Simulation summary

At the r2SCAN+rVV10 level, the ligand transfer F* + HCOOH → HCOO* + HF, which hands HCOO to a top Ga atom (originally bonded to 5 F) on GaF3(01-12) at its fivefold site (2.01 nm² cell) (remark: not checked against measurements) shows an adsorption energy before reaction (negative if bound) of -1.96 eV, a ΔE_rxn (separated reactants → separated products) of -1.15 eV, a ΔE from separated reactants to adsorbed products, prior to desorption of -2.62 eV and a ΔE_des of the gaseous product of 1.48 eV. At the HSE06 level, the S-vacancy pair (S_N–V_Ga) in GaN (charge +1, spin 3/2, about C3v symmetry, nucleus: Ga with 4 N at 1.94 to 1.98 Å, 4.95 Å from the atom with the most spin) (remark: the ground state is unsure) shows a CQ(⁶⁹Ga) of 9.13 MHz, an asymmetry of the EFG tensor of 0.00 and an atomic spin population (Voronoi partitioning) of 0.000 electrons. According to B2GP-PLYP-D3(BJ)//ωB97X-D3(BJ), the gas-phase dissociative ionization e⁻ + AsMe2(NEt2) → AsMe(NEt2) + CH3⁺ + 2 e⁻ (remark: not checked against measurements) has a 0 K thermochemical limit for the reaction of 12.27 eV. According to r2SCAN+rVV10, a surface Rh atom (bonded to H and 9 Rh; level with the adsorbate-free surface's top heavy atom; one of 3 alike) beside reacted HI (split into I (on Rh) and H (on Rh)) on bare Rh(111) (coverage 1.01 per nm²) (remark: other products may be lower) has a bonded Rh–H distance of 1.84 Å, a minimum Rh–Rh bond length of 2.64 Å and a longest Rh–Rh bond length of 2.75 Å. At the PBE0-D3(BJ)/SMD//B3LYP-D4 level, the aqueous hydrolysis of the silicon model compound Si(OH)3-SiF3 at the Si-Si bond (3 further explicit waters, in pure water, associative path) (remark: this method missed its lab check) shows a free energy of the product complex with respect to the isolated reactants at 25 °C of -92.6 kJ/mol. At the DD-r2SCAN level, vanadium incorporated on the Ti sublattice in anatase TiO2 (net spin 0 μB at charge +1 and 1 μB at charge 0) (remark: the carrier changes its orbital on the way; from an extrapolated curve; such barriers missed their lab check, and real ones can be far lower) shows a classical activation energy for electron capture at charge +1, from the CC diagram of 0.11 eV. According to rev-vdW-DF2, the band of the antisymmetric S-O stretch of O bonded to Hf and S (one mode per cell) at the reacting site after the step OH* + MeSO3H → O3SMe* + H2O on hydroxylated monoclinic HfO2(-111), with 2.3 terminal OH and 2.3 bridging OH per nm² (1.3 nm² cell) (remark: such values missed their lab check in r2SCAN+rVV10; the product may have lower forms) has a harmonic wavenumber of 1062 cm⁻¹. At the r2SCAN on r2SCAN+rVV10 geometries level, the reaction Si-Si + H2 → Si-H + H-Si of one molecule with one Si-Si bond in silicon-rich hydrogenated amorphous silicon nitride (SiN:H) with 13% H (modelled as Si52N56H16) (at one 2.6 Å bond picked for a low transition state, with the attacked Si bonded to 2 N and 2 Si, and the leaving Si to 1 N and 3 Si at angles of 109°, 112° and 126° to the bond) (remark: not checked against measurements; the glass is a bond-switching model) shows an energy of the pre-reaction complex relative to the gas-phase molecule and the bare glass of -0.01 eV. At the r²SCAN level, nitrogen-doped CdTe (F-43m) with a dopant concentration of 4.5×10²⁰ atoms/cm³ (3.12% of the tellurium replaced) (periodic array of neutral dopants, at the undoped r2SCAN+rVV10 lattice, no spin-orbit coupling) (remark: the same calculation in HSE06 missed its lab check) shows a calculated Δ(EC − EV) on doping for the host-like band edges of -0.219 eV. According to ωB97X-D3(BJ), the gas-phase ligand exchange Ir(MeCp)(chd) + AlCl3 → Ir(chd)Cl + Al(MeCp)Cl2 (chd: 1,3-cyclohexadiene) has a molar reaction entropy ΔrS at T = 298 K and p = 1 bar of 26.0 J/(mol K). At the r2SCAN on HSE06 geometries level, Mn on Ge's site in rutile GeO2 (space group P42/mnm) (charge -1, spin 2, about D2h symmetry, nucleus: Ge with 6 O at 1.85 to 1.93 Å, 2.86 Å from the atom with the most spin, mean of 2 alike) shows a CQ(⁷³Ge) of -21.1 MHz and an atomic spin population (Voronoi partitioning) of 0.006 electrons. At the r²SCAN level, t-phase (P42/nmc) HfO2 with Y and Gd dopants on 6.25% and 6.25% of the cation sites and compensating vacancies on 3.12% of the O sublattice (stress-free, one quasi-random Hf28Y2Gd2O62 cell) (remark: the same calculation in r2SCAN+rVV10 missed its lab check; the tetragonal cell is distorted, and is tetragonal only on average) shows an energy above the polar orthorhombic phase (Pca2_1) of -9.2 meV per formula unit.